DFT results

compound  symmetry  case  functional  remark  result
InGaZnO4  P2/m, monoclinic  Mn_Ga defect, ordered cation arrangement, most stable geometry at each charge q  HSE  the supercell may bias an open shell's anisotropy; not checked against measurements  lowest eigenvalue of the elastic dipole tensor in charge state 0 (positive for lattice expansion) -2.0 eV; intermediate eigenvalue of the elastic dipole tensor in charge state 0 (positive for lattice expansion) 2.2 eV; elastic dipole tensor, max. principal value (q = 0, > 0 for expansion) 3.2 eV
reaction Zr(CH3)* → Zr(CH2)* + H* on Si-terminated ZrSi2(021) (axes c < a < b)  -  -  RPBE//rev-vdW-DF2  this method puts whole depositions too far uphill  ΔE_rxn (species adsorbed separately) 0.35 eV
2H-WSe2  P63/mmc, hexagonal  Co_W defect  r2SCAN+rVV10 with HSE06 band edges  such peaks were too low in GaN; this method missed its lab check on levels  emission maximum assuming radiative hole capture by a center of charge -1 0.72 eV
ZnTe  F-43m  interstitial Ni  r2SCAN+rVV10  a lower state may be missing  unpaired electron count at charge +1 1; unpaired electron count at charge 0 0.0; Ni local moment for q = +1 (PAW sphere) 0.71 μ_B
Ru(0001), with a full layer of H in fcc hollows  -  C atom (in C2H5O; bonded to 3 H and C) of reacted MeCHO (turned into C2H5O (with H from the slab, on Ru)), coverage 0.99 per nm²  RPBE ΔSCF on r2SCAN+rVV10 geometries  not checked against measurements; other products may be lower; the hole is probably overscreened in this small cell  core-level C 1s binding-energy shift (relative to C bonded to 3 H and C in gaseous MeCHO, after adding the adsorbate-free surface's work function) -1.62 eV
bare (-111) surface of monoclinic HfO2  -  C atom (bonded to 2 H, O and C) of intact adsorbed EtOH, coverage 0.76 × 10¹⁴ cm⁻²  r2SCAN on r2SCAN+rVV10 geometries  -  ground-state Bader charge of C 0.51 e; C Bader charge (core-hole state, incl. hole charge) -0.57 e; extra electrons in the adsorbate's Bader volumes with the core hole relative to the ground state (overestimate of charge transfer) 0.15
α-cristobalite SiO2(101) with 4.9 single silanols per nm²  -  gain peak (mostly the antisymmetric deformation of CH3 bonded to Si) in the infrared difference spectrum (after less before, reacting groups only, field normal to the surface, 20 cm-1 line width) of the step O-H* + SiMe2(NMe2)2 → O-SiMe2(NMe2)* + HNMe2, 1.6 nm² cell  r2SCAN+rVV10  not checked against measurements; the product may have lower forms  increase in IIR per cell, reported as one line of the same peak amplitude 5.4 km/mol
H-atom loss on electron ionization of gaseous AlHFCl (products: AlFCl⁺ + H + 2 e⁻)  -  -  B2GP-PLYP-D3(BJ)//ωB97X-D3(BJ)  not checked against measurements  thermodynamic threshold energy at 0 K 11.71 eV
pristine W(110)  -  bis(tert-butylimido)bis(dimethylamido)molybdenum adsorbed on a full inhibitor layer of (dimethylamino)trimethylsilane (bound by SiMe3(NMe2) → SiC5H14N* + ½ H2; 2.0 per nm²), 1.48 nm² supercell, gas pressure 10 Pa  transition-state theory on optB88-vdW//r2SCAN+rVV10  not checked against measurements; its electronic state is in doubt; with estimated vibrations  lg θeq for molecular adsorption at 250 °C, with no reactions considered -7.5
(Mg, Hf)-codoped w-AlN with Mg on 16.7% and Hf on 16.7% of cation sites  -  (0001) film, -2% biaxial strain, one Al32Mg8Hf8N48 SQS  r²SCAN  the same calculation in r2SCAN+rVV10 missed its lab check  kt2 (electromechanical coupling) 9.3 %
amorphous In-Ga-Zn oxide (In:Ga:Zn = 1:1:2)  -  O atom (bonded to 1 In and 3 Zn at 1.85 to 2.24 Å), defect-free, quenched sample 1  LAK on r2SCAN geometries  such values missed their lab check; a learned potential made the glass; the sign means little, as η is near 1  ¹⁷O quadrupole coupling C_Q (eQV_zz/h) -2.39 MHz
interstitial O in amorphous In-Ga-Zn oxide (In:Ga:Zn = 1:2:1)  -  at a site where it rests at charge 0 as a peroxide ion, with O bonded to Zn at 2.00 Å, Zn at 2.03 Å, Zn at 2.14 Å, and O bonded to Ga at 2.03 Å  r²SCAN  a learned potential made the glass; not checked against measurements, and a related check on crystals missed; the RPA puts such levels lower in energy; one site in one model  (-2/0) transition level below the conduction band 0.83 eV
Al0.75Sc0.25N (wurtzite), Si content 6.25% of cation sites, compensating cation vacancies 2.08% of cation sites  -  (0001) film, +1% epitaxial strain, one Al32Sc12Si3N48 SQS supercell, single-domain state  GGA-PBEsol  not checked against measurements  33 component of the piezoelectric stress tensor e 2.69 C/m²; 31 component of the piezoelectric stress tensor e -0.57 C/m²; 15 component of the piezoelectric stress tensor e -0.22 C/m²; effective thin-film piezoelectric coefficient e31,f -2.19 C/m²
pristine Mo(110)  -  bis(cyclopentadienyl)ruthenium adsorbed, supercell area of 1.12 nm²  rev-vdW-DF2//r2SCAN+rVV10  this method missed its lab check on desorption; crowded by its periodic images; the adsorbed molecule has a nearly broken bond  E_ads of the molecule (negative = bound) -3.60 eV
gas-phase ion-pair formation e⁻ + AlMe2(CH2Ph) → AlMe2⁺ + CH2Ph⁻ + e⁻  -  -  r2SCAN-D4//ωB97X-D3(BJ)  not checked against measurements  thermodynamic threshold energy at 0 K 8.24 eV
pristine Cu(111)  -  reaction [Cl]* + Hf(NMe2)4 → NMe2* + [Cl]Hf(NMe2)3 (Hf(NMe2)4 = tetrakis(dimethylamido)hafnium) at a full inhibitor layer of trichloro(propyl)silane (bound by Si(nPr)Cl3 → SiC3H7Cl2* + Cl*; 2.0 per nm²), 1.48 nm² supercell, gas pressure 10 Pa  transition-state theory on optB88-vdW//r2SCAN+rVV10  not checked against measurements; from a constrained structure, not a true saddle; with estimated vibrations  log10 of the rate constant from the adsorbed state in s⁻¹ at 250 °C 0.8
the reaction CHCOH* → COH* + CH* on Ni(111)  -  -  harmonic transition-state theory on optB88-vdW//rev-vdW-DF2  the same calculation in rev-vdW-DF2 missed its lab check on barriers  log10(kf/s⁻¹) at 200 °C 3.1; log10(kf/s⁻¹) at 300 °C 4.9; log10(kf/s⁻¹) at 400 °C 6.1; log₁₀(k_−1/s⁻¹), reverse step, per site with θ = 1 for each reacting adsorbate, T = 300 °C 3.7; base-10 logarithm of the reactive sticking coefficient at 300 °C 0.0
beta-Si3N4  P63/m  interstitial Ag, net spin 1 μB at charge 0 and 0 μB at charge -1  HSE  -  (-1/0) acceptor level above the valence band 4.67 eV; (-1/0) acceptor level below the conduction band 1.09 eV
TiBr4 on H-terminated Si0.5Ge0.5(100)-(2×1), with one H per dimer atom  -  0.82 intact molecules per nm²  r2SCAN+rVV10  one random arrangement of the alloy  Bader charge on the adsorbate (net, positive for electron loss) -0.02 e; shift in the local vacuum level above the surface upon adsorption 0.01 eV
gaseous SeEtF  -  name: ethylfluoroselenium  ωB97X-D3(BJ)  -  vibrational zero-point energy 1.860 eV
adsorbed NH on the Ni-terminated (100) surface of δ-Ni2Si (axis convention b < a < c)  -  -  rev-vdW-DF2  -  shortest N–Si bond length between adsorbate and surface 1.75 Å; shortest N–Ni bond length between adsorbate and surface 1.90 Å; intramolecular N–H bond length of the adsorbed species 1.02 Å
Ta-site Ir in amorphous Ru50Ta50  -  unweighted average over sites  r²SCAN  this method missed its lab check; a learned potential made the glass; only 1 site gave a value; sites were chosen for an easy hop of the host's atom  difference in vacancy-mediated diffusion activation energy from Ta self-diffusion, taken as barrier difference less vacancy binding energy 0.35 eV
an adlayer of TiCp on Si-terminated C49-TiSi2(021) (axes a < c < b)  -  1.36 nm² cell  optB88-vdW//rev-vdW-DF2  not checked against measurements; at best metastable in rev-vdW-DF2  average formation energy per adsorbate with respect to solid Ti, CH4 gas and H2 gas, 4.4 adsorbates/nm² 4.00 eV
two-atom system of uncharged Ge and Re in free space  -  head-on impact, CM-frame energies, lowest electronic state obtained  scalar-relativistic LDA  not checked against measurements; lacks spin-orbit coupling, which matters here  distance of closest approach at 1 eV 1.747 Å; distance of closest approach at 3 eV 1.692 Å; distance of closest approach at 10 eV 1.564 Å; distance of closest approach at 30 eV 1.376 Å; distance of closest approach at 100 eV 1.120 Å
gas-phase dissociative electron attachment e⁻ + Rh(EtCp)(cod) → Rh(cod) + EtCp⁻  -  cod: 1,5-cyclooctadiene  ωB97M-V//ωB97X-D3(BJ)  not checked against measurements  thermodynamic threshold energy at 0 K 2.29 eV
gas-phase dissociative electron attachment e⁻ + Ir(acac)(CO)2 → Ir(acac)(CO)⁻ + CO  -  acac: acetylacetonato  r2SCAN-D4//ωB97X-D3(BJ)  not checked against measurements  thermodynamic threshold energy at 0 K 1.54 eV
dissociative (e,2e) reaction of gas-phase WO(OH) leading to neutral W(OH) and the O⁺ ion  -  -  PBE0-D3(BJ)//ωB97X-D3(BJ)  not checked against measurements; a ground state's spin is unsure  thermodynamic threshold energy at 0 K 21.55 eV
gas-phase reaction Al(C2H5)2(MeCp) → Al(C2H5)(MeCp)(CH2) + CH3  -  -  a collision-limit estimate on CCSD(T)//PBE0-D3(BJ) with Lindemann falloff  not checked against measurements  log10 of the upper-bound rate coefficient in s⁻¹ (300 °C, 100 Pa N2 buffer gas) -11.7
gas-phase dissociative electron attachment e⁻ + ZrMe3 → ZrMe2 + CH3⁻  -  -  PBE0-D3(BJ)//ωB97X-D3(BJ)  not checked against measurements; a ground state's spin is unsure  thermodynamic threshold energy at 0 K 3.17 eV
NiSi  Pnma, orthorhombic  V_Si migration, matrix self-diffusion, conventional cell b < a < c, Δμi ≤ 0 and vacancy E_f ≥ 0 as the only bounds on the rich limits, no limits from other compounds  PBEsol on r2SCAN geometries  the same calculation in r2SCAN missed its lab check; diffusion in real samples may be far faster  Ni-rich activation energy for diffusion via equilibrium vacancies 2.47 eV; Si-rich activation energy for diffusion via equilibrium vacancies 3.65 eV
hydroxylated monoclinic ZrO2(-111), with 4.5 bridging OH per nm²  -  Cl atom (in Cl3Hf; bonded to Hf) of the adsorbed product of the step O-H* + HfCl4 → O-HfCl3* + HCl, coverage 0.75 per nm²  PBEsol ΔSCF on r2SCAN+rVV10 geometries  not checked against measurements; the product may have lower forms  Cl 2p3/2 CLS vs. Hf-bonded Cl in gas-phase HfCl4 -2.92 eV
two-atom system of uncharged V and Zr in free space  -  lowest potential curve found, separated-atom asymptote set to zero  scalar-relativistic r2SCAN  not checked against measurements; r2SCAN's free V atom has a configuration that isn't the lowest in CCSD(T); r2SCAN's free Zr atom has a configuration that isn't the lowest in CCSD(T)  interatomic potential energy U(r) at r = 1.5 Å 5.480 eV; interatomic potential energy U(r) at r = 1.6 Å 1.570 eV; interatomic potential energy U(r) at r = 1.8 Å -1.591 eV; interatomic potential energy U(r) at r = 2 Å -2.143 eV